We ran r2SCAN ΔSCF on an In atom (neighbours O at 2.03, 2.18, 2.22, 2.24, 2.24 and 2.32 Å; nearest metal In at 3.19 Å; 2.56 Å from the defect) at interstitial H (charge +1; as a hydroxyl; nearest metals Zn at 2.5 Å, In at 2.6 Å, In at 2.7 Å, In at 2.9 Å and In at 3.1 Å) in a-InZnO (In:Zn = 5:1) (remark: not checked against measurements; a learned potential made the glass; without the cell's charged background, about 0.2 eV higher per unit of positive charge) and found that its core-level In 3d binding-energy shift (relative to its element's mean in the defect-free film) is -0.18 eV.
We ran HSE06 ΔSCF on r2SCAN geometries on the nearest metal to an H on metal at an O vacancy holding two H (charge 0) in amorphous In-Ga-Zn oxide (In:Ga:Zn = 2:1:2) (remark: not checked against measurements; a learned potential made the glass; some sites include a lasting rearrangement of the glass) and found that its core-level In 3d binding-energy shift (relative to its element's mean in the defect-free film, mean over 7 sites where that is In) is -0.10 eV, its core-level In 3d binding-energy shift (relative to its element's mean in the defect-free film, lowest of 7 sites where that is In) is -0.41 eV, its core-level In 3d binding-energy shift (relative to its element's mean in the defect-free film, highest of 7 sites where that is In) is 0.14 eV and its scatter (1σ) of the core-level In 3d binding-energy shift (over 7 sites where that is In) is 0.17 eV.
When an In atom (with a share of the trapped electrons; neighbours O at 2.17, 2.22 and 2.23 Å; nearest metal Zn at 2.58 Å; 1.42 Å from the defect) at an O vacancy with one H 2.7 Å away (charge -1; as H on metal; the missing O was bonded to 1 In and 3 Zn; the metals nearest to the vacant site are In at 1.4 Å, Zn at 2.2 Å, Zn at 2.4 Å, Zn at 3.0 Å and In at 3.2 Å) in amorphous InGaZnO4 is calculated with LAK ΔSCF on r2SCAN geometries (remark: not checked against measurements; a learned potential made the glass; metals trap two of the electrons, and in HSE06 such forms are almost never as stable as charge +1; includes a lasting rearrangement of the glass; without the cell's charged background, about 0.2 eV higher per unit of positive charge), the core-level In 3d binding-energy shift (relative to its element's mean in the defect-free film) is -0.32 eV.
We ran HSE06 ΔSCF on r2SCAN geometries on an In atom (with a share of the trapped electrons; neighbours O at 2.16, 2.16, 2.26, 2.37 and 2.58 Å; nearest metal In at 2.86 Å; 3.84 Å from the defect) at interstitial H (charge -1; as a hydroxyl; nearest metals In at 2.4 Å, In at 2.5 Å, In at 2.7 Å, In at 2.9 Å and In at 2.9 Å) in amorphous In2O3 (remark: not checked against measurements; a learned potential made the glass; it may ionize in a larger cell; metals trap two of the electrons, and in HSE06 such forms are almost never as stable as charge +1; includes a lasting rearrangement of the glass; without the cell's charged background, about 0.2 eV higher per unit of positive charge) and found that its core-level In 3d binding-energy shift (relative to its element's mean in the defect-free film) is -0.54 eV.
When an In atom (neighbours O at 2.05, 2.11, 2.12, 2.19, 2.20 and 2.38 Å; nearest metal In at 3.07 Å) in a-InGaO (In:Ga = 1:2) (defect-free, quenched sample 4) is calculated with LAK ΔSCF on r2SCAN geometries (remark: not checked against measurements; a learned potential made the glass), the core-level In 3d binding-energy shift (relative to its element's mean in the defect-free film) is -0.40 eV.
When an In atom (with a share of the trapped electrons; neighbours O at 2.05, 2.22, 2.23, 2.39 and 2.42 Å; nearest metal In at 2.95 Å; 4.48 Å from the defect) at interstitial H (charge -1; as a hydroxyl; nearest metals Ga at 2.3 Å, In at 2.7 Å, In at 2.8 Å, In at 2.9 Å and In at 3.1 Å) in a-InGaO (In:Ga = 3:1) is calculated with HSE06 ΔSCF on r2SCAN geometries (remark: not checked against measurements; a learned potential made the glass; metals trap two of the electrons, and in HSE06 such forms are almost never as stable as charge +1; includes a lasting rearrangement of the glass; without the cell's charged background, about 0.2 eV higher per unit of positive charge), the core-level In 3d binding-energy shift (relative to its element's mean in the defect-free film) is -0.16 eV.
When an In atom (neighbours O at 2.00, 2.03, 2.11 and 2.14 Å; nearest metal In at 3.24 Å; 3.63 Å from the defect) at interstitial H (charge +1; as a hydroxyl; nearest metals Ga at 2.4 Å, Zn at 2.5 Å, Ga at 2.8 Å, Zn at 2.9 Å and Ga at 3.1 Å) in amorphous oxide with a metal composition of In:Ga:Zn = 3:2:1 is calculated with HSE06 ΔSCF on r2SCAN geometries (remark: not checked against measurements; a learned potential made the glass; without the cell's charged background, about 0.2 eV higher per unit of positive charge), the core-level In 3d binding-energy shift (relative to its element's mean in the defect-free film) is 0.23 eV.
We ran LAK ΔSCF on r2SCAN geometries on an In atom (neighbours O at 2.12, 2.15, 2.20 and 2.23 Å; H at 1.85 Å; nearest metal In at 3.30 Å; 1.85 Å from the defect) at an O vacancy holding one H (charge +1; as H on metal; the missing O was bonded to 2 In and 2 Ga; nearest metals Ga at 2.1 Å, In at 2.2 Å, Ga at 2.4 Å, In at 2.9 Å and In at 3.4 Å) in a-InGaO (In:Ga = 1:1) (remark: not checked against measurements; a learned potential made the glass; the structure isn't a minimum in HSE06; without the cell's charged background, about 0.2 eV higher per unit of positive charge) and found that its core-level In 3d binding-energy shift (relative to its element's mean in the defect-free film) is 0.54 eV.
We ran HSE06 ΔSCF on r2SCAN geometries on an In atom (with a share of the trapped electrons; neighbours O at 2.18, 2.18 and 2.45 Å; nearest metal Zn at 2.77 Å; 3.02 Å from the defect) at interstitial H (charge -1; as a hydroxyl; nearest metals Zn at 2.3 Å, Ga at 2.5 Å, In at 2.7 Å, In at 3.0 Å and Ga at 3.1 Å) in amorphous oxide with a metal composition of In:Ga:Zn = 2:3:1 (remark: not checked against measurements; a learned potential made the glass; it may ionize in a larger cell; metals trap two of the electrons, and in HSE06 such forms are almost never as stable as charge +1; includes a lasting rearrangement of the glass; without the cell's charged background, about 0.2 eV higher per unit of positive charge) and found that its core-level In 3d binding-energy shift (relative to its element's mean in the defect-free film) is -0.94 eV.
When an In atom (with a share of the trapped electrons; neighbours O at 2.11, 2.14, 2.29, 2.37 and 2.38 Å; nearest metal In at 2.89 Å; 1.94 Å from the defect) at an O vacancy (charge 0; the missing O was bonded to 3 In; nearest metals In at 1.6 Å, In at 1.9 Å, In at 2.3 Å, In at 3.3 Å and In at 3.5 Å) in a-InGaO (In:Ga = 2:1) is calculated with r2SCAN ΔSCF (remark: not checked against measurements; a learned potential made the glass), the core-level In 3d binding-energy shift (relative to its element's mean in the defect-free film) is -0.42 eV.
When an In atom (with a share of the trapped electrons; neighbours O at 2.13, 2.14, 2.15 and 2.33 Å; nearest metal In at 2.74 Å; 4.39 Å from the defect) at interstitial H (charge -1; as a hydroxyl; nearest metals Ga at 2.4 Å, In at 2.6 Å, In at 2.7 Å, In at 2.7 Å and In at 3.2 Å) in amorphous oxide with a metal composition of In:Ga:Zn = 10:1:1 is calculated with LAK ΔSCF on r2SCAN geometries (remark: not checked against measurements; a learned potential made the glass; metals trap two of the electrons, and in HSE06 such forms are almost never as stable as charge +1; includes a lasting rearrangement of the glass; without the cell's charged background, about 0.2 eV higher per unit of positive charge), the core-level In 3d binding-energy shift (relative to its element's mean in the defect-free film) is -0.35 eV.
We ran LAK ΔSCF on r2SCAN geometries on an In atom (neighbours O at 2.18, 2.19, 2.30, 2.37 and 2.45 Å; H at 1.72 Å; nearest metal Ga at 3.10 Å; 1.72 Å from the defect) at an O vacancy with one H 3.2 Å away (charge -1; as H on metal; the missing O was bonded to 2 In, 1 Ga and 1 Zn; the metals nearest to the vacant site are Ga at 1.5 Å, In at 1.9 Å, In at 2.1 Å, Ga at 3.7 Å and In at 3.8 Å) in amorphous In-Ga-Zn oxide (In:Ga:Zn = 4:1:1) (remark: not checked against measurements; a learned potential made the glass; it may ionize in a larger cell; metals trap two of the electrons, and in HSE06 such forms are almost never as stable as charge +1; includes a lasting rearrangement of the glass; without the cell's charged background, about 0.2 eV higher per unit of positive charge) and found that its core-level In 3d binding-energy shift (relative to its element's mean in the defect-free film) is 0.04 eV.
When an In atom (with a share of the trapped electrons; neighbours O at 2.11, 2.17, 2.40 and 2.42 Å; nearest metal Zn at 2.57 Å; 2.39 Å from the defect) at an O vacancy holding one H (charge -1; as H on metal; the missing O was bonded to 2 In and 2 Zn; nearest metals Zn at 1.7 Å, Zn at 1.9 Å, In at 2.4 Å, Zn at 2.5 Å and Ga at 3.2 Å) in amorphous oxide with a metal composition of In:Ga:Zn = 3:1:1 is calculated with HSE06 ΔSCF on r2SCAN geometries (remark: not checked against measurements; a learned potential made the glass; it may ionize in a larger cell; metals trap two of the electrons, and in HSE06 such forms are almost never as stable as charge +1; includes a lasting rearrangement of the glass; without the cell's charged background, about 0.2 eV higher per unit of positive charge), the core-level In 3d binding-energy shift (relative to its element's mean in the defect-free film) is -0.63 eV.